r²SCAN run on Zn7Ba3O10 (space group Cmc21) finished: B0 = 90 GPa
r2SCAN+rVV10 run on SiSe (space group Cmc21) finished: B0 = 30 GPa
r²SCAN run on Ta4Hg3O12 (space group R3) finished: B0 = 106 GPa
r²SCAN run on NbAl5 (space group P-62c) finished: B0 = 117 GPa